First-principles data

| Formula | Space group | System | Functional | Remark | Result |
|---|---|---|---|---|---|
| Ca6GaN5 | P63/mcm | nitrogen self-interstitial (N_{i}) | r2SCAN with HSE06 band edges | further charges may be stable | (2+/3+) charge transition level above the VBM 0.08 eV |
| Cd5OS4 | I-4m2 | S vacancy, site 4f at 0 0.5 0.05 | DD-RSH-CAM | further charges may be stable | (0/2+) charge transition level above the VBM 1.79 eV; (0/2+) charge transition level below the CBM 0.49 eV |
| bromellite (beryllium oxide) | - | lithium-lithium pair (Li_{Be}–Li_{Be}) | r2SCAN | the host may rearrange around Li_Be–Li_Be(+1) | (0/1+) charge transition level above the VBM -0.17 eV |
| Ca2Mg(PO4)2·2H2O | P-1 | interstitial H | r2SCAN with HSE06 band edges | - | (1-/1+) charge transition level above the VBM 4.44 eV; (1-/1+) charge transition level below the CBM 3.03 eV |
| SrCa3Ge2 | Pmc21 | hydrogen in an interstitial position (H_{i}) | DD-RSH-CAM | - | (1-/1+) charge transition level above the VBM 0.25 eV; (1-/1+) charge transition level below the CBM 0.51 eV |
| okayamalite (Ca2SiB2O7) | - | silicon vacancy (V_{Si}) | HSE06 | - | (0/2+) charge transition level above the VBM 1.73 eV; (0/2+) charge transition level below the CBM 6.00 eV |
| 3C-silicon carbide | - | boron in an interstitial position (B_{i}) | r2SCAN with HSE06 band edges | further charges may be stable | (2+/3+) charge transition level above the VBM 1.39 eV; (2+/3+) charge transition level below the CBM 0.84 eV; (1+/2+) charge transition level above the VBM 1.70 eV; (1+/2+) charge transition level below the CBM 0.53 eV; (0/1+) charge transition level above the VBM 2.19 eV; (0/1+) charge transition level below the CBM 0.04 eV |
| Hf3O3N2 | Cm | manganese incorporated on the hafnium sublattice (Mn_{Hf}), 2a position with (x, y, z) = (0.73, 0, 0.88) | r2SCAN with HSE06 band edges | - | (2+/3+) charge transition level above the VBM 0.49 eV; (2+/3+) charge transition level below the CBM 4.06 eV; (1+/2+) charge transition level above the VBM 0.57 eV; (1+/2+) charge transition level below the CBM 3.98 eV |
| Cu3POSe3 | Cm | magnesium incorporated on the copper sublattice (Mg_{Cu}), Wyckoff 4b, (x, y, z) = (0.17, 0.28, 0.59) | HSE06 | - | (1-/1+) charge transition level above the VBM 0.93 eV; (1-/1+) charge transition level below the CBM 0.34 eV |
| Ni2Sc2O7 | Fd-3m | nickel self-interstitial (Ni_{i}) | r2SCAN with HSE06 band edges | further charges may be stable | (3+/4+) charge transition level above the VBM 0.42 eV; (3+/4+) charge transition level below the CBM 1.58 eV; (2+/3+) charge transition level above the VBM 0.75 eV |
| Y3ScO6 | R-3 | scandium self-interstitial (Sc_{i}) | r2SCAN with HSE06 band edges | - | (2+/3+) charge transition level above the VBM 3.82 eV; (2+/3+) charge transition level below the CBM 2.40 eV |
| Ag2Cd3P10 | R3m | interstitial H | DD-RSH-CAM | - | (1-/1+) charge transition level above the VBM 0.99 eV; (1-/1+) charge transition level below the CBM 0.48 eV |
| BaGaSnH | P3m1 | Sn on Ga's site | HSE06 | further charges may be stable | (1-/1+) charge transition level above the VBM 0.72 eV; (1-/1+) charge transition level below the CBM 0.10 eV |
| CuAuGa2O4 | P-6m2 | barium incorporated on the gold sublattice (Ba_{Au}) | r2SCAN with HSE06 band edges | further charges may be stable | (0/1+) charge transition level above the VBM 1.44 eV; (0/1+) charge transition level below the CBM 0.05 eV |
| MgZnSn2As4 | I-4 | zinc vacancy (V_{Zn}) | HSE06 | - | (2-/0) charge transition level above the VBM 0.39 eV; (2-/0) charge transition level below the CBM 0.59 eV |
| ZnInGaO4 | R3m | In on Zn's site | r2SCAN with HSE06 band edges | further charges may be stable | (0/1+) charge transition level above the VBM 2.98 eV |
| SrGa2Ge2O8 | P21/c | gallium-on-germanium antisite defect (Ga_{Ge}), reduced coordinates (0.06, 0.08, 0.74), position 4e | DD-RSH-CAM | further charges may be stable | (0/1+) charge transition level above the VBM 2.64 eV; (0/1+) charge transition level below the CBM 4.97 eV |
| Cu2HgSiTe2S2 | C2 | F on Te's site | HSE06 | - | (1-/1+) charge transition level above the VBM 0.75 eV; (1-/1+) charge transition level below the CBM 0.26 eV |
| amorphous N-Si (42.9 at.% Si, balance N) | - | nitrogen vacancy (V_{N}), site-to-site average | r2SCAN | the same calculation in HSE06 failed its lab check in oxides; a learned potential made the glass | (1+/2+) charge transition level above the VBM -0.37 eV; (0/1+) charge transition level above the VBM 1.70 eV; (1-/0) charge transition level above the VBM 1.99 eV; (1-/1+) charge transition level above the VBM 1.84 eV |
| Al2GeSe | I-42d | germanium vacancy (V_{Ge}) | r2SCAN with HSE06 band edges | further charges may be stable | (1-/0) charge transition level above the VBM 1.08 eV; (1-/0) charge transition level below the CBM 0.73 eV; (2-/1-) charge transition level above the VBM 1.14 eV; (2-/1-) charge transition level below the CBM 0.67 eV |
| magnesium germanium nitride | I-42d | nitrogen self-interstitial (N_{i}) | r2SCAN with HSE06 band edges | further charges may be stable | (2+/3+) charge transition level above the VBM 0.06 eV; (2+/3+) charge transition level below the CBM 3.90 eV |
| Ca2LaNbO6 | Pc | lanthanum-on-niobium antisite defect (La_{Nb}) | r2SCAN with HSE06 band edges | - | (1-/2+) charge transition level above the VBM 1.30 eV; (1-/2+) charge transition level below the CBM 3.80 eV |
| AgScSe2 | P-3m1 | selenium self-interstitial (Se_{i}) | HSE06 | - | (2-/0) charge transition level above the VBM 1.24 eV; (2-/0) charge transition level below the CBM 0.28 eV |
| Na8GeAs4 | Fd-3m | hydrogen in an interstitial position (H_{i}) | DD-RSH-CAM | further charges may be stable | (1-/1+) charge transition level above the VBM 0.97 eV; (1-/1+) charge transition level below the CBM 0.07 eV |